Simulation summary

| crystal | case | functional | density of states within about 0.2 eV of the Fermi level [states/eV per atom] | mean Fermi velocity [10⁵ m/s] | energy relative to the unstrained cell [meV/atom] | mean in-plane stress, positive in tension [GPa] |
|---|---|---|---|---|---|---|
| half-Heusler MgPtSb | under biaxial strain of +1% in the (110) plane, other dimensions fixed | r²SCAN-L | 0.431 | 7.674 | 2.633 | 2.062 |